DFT results

InGaZnO₄ (amorphous, low density, 4.75 g/cm³), O atom (neighbours Ga at 1.79 Å (which has 4 O), Ga at 1.80 Å (3 O); 2.81 Å from the defect) at an O vacancy holding one H (charge -1; as H on metal; the missing O was bonded to 2 In, 1 Ga and 1 Zn; nearest metals Ga at 1.7 Å, Zn at 2.6 Å, In at 2.6 Å, In at 3.0 Å and Zn at 3.4 Å) | LAK ΔSCF on r2SCAN geometries (remark: not checked against measurements; a learned potential made the glass; it may ionize in a larger cell; metals trap two of the electrons, and in HSE06 such forms are almost never as stable as charge +1; includes a lasting rearrangement of the glass; without the cell's charged background, about 0.2 eV higher per unit of positive charge) | core-electron binding energy shift ΔCEBE of O 1s from the O mean in the defect-free film: -0.59 eV
α-quartz SiO₂, P_Si–V_Si pair, charge -3, atom: O with 1 P at 1.46 Å, 1.5 Å from the defect | HSE06 ΔSCF on r2SCAN geometries (remark: such values missed their lab check; an unsure alignment) | ΔEB(O 1s) relative to the perfect crystal: -3.65 eV